DFT results

Task: estimate the DFT-r2SCAN result for SrGaF6 (space group Fm-3m).
Answer: states at the Fermi level 1.35 per eV per atom

Task: estimate the DFT-r2SCAN result for La6Ag5Zn (space group Immm).
Answer: states at the Fermi level 0.81 per eV per atom

Q: What does DFT-r2SCAN give for Mg5NiAg2 (space group Pbam)?
A: The states at the Fermi level is 0.37 per eV per atom.

Q: What does DFT-r2SCAN give for full-Heusler YPd2Pb?
A: The states at the Fermi level is 0.46 per eV per atom.

Task: estimate the DFT-r2SCAN result for Mg2CuAl3 (space group P6_3/mmc).
Answer: states at the Fermi level 0.34 per eV per atom

Task: estimate the DFT-r2SCAN result for RhIrPt2 (space group P4/nmm).
Answer: states at the Fermi level 1.22 per eV per atom

Q: What does r²SCAN+rVV10 give for BaSrSb (space group F-43m)?
A: The states at the Fermi level is 0.52 per eV per atom.

Q: What does DFT-r2SCAN give for YSc5Ga6 (space group Immm)?
A: The states at the Fermi level is 0.43 per eV per atom.

Task: estimate the DFT-r2SCAN result for Y2Pt3Al5 (space group Cmc21).
Answer: states at the Fermi level 0.42 per eV per atom

Task: estimate the DFT-r2SCAN result for Hf2TiRh3 (space group P-3m1).
Answer: states at the Fermi level 1.09 per eV per atom

Task: estimate the DFT-r2SCAN result for V2PtGa (space group P4/mmm).
Answer: states at the Fermi level 0.75 per eV per atom

Q: What does DFT-r2SCAN give for ordered Mg0.5Zn0.5Pt (space group P4/mmm)?
A: The states at the Fermi level is 0.22 per eV per atom.